Computed values

MgO (#225), N–N complex (N<sub>O</sub>–N<sub>O</sub>), charge +3, spin 1/2, about C2v symmetry, nucleus: Mg with 5 O at 1.97 to 2.13 Å and 1 N at 2.17 Å, 2.17 Å from the atom with the most spin, mean of 2 alike / r²SCAN on HSE06 geometries / quadrupole coupling eQVzz/h of ²⁵Mg: 1.63 MHz / net spin on the atom (in its Voronoi cell): 0.022 electrons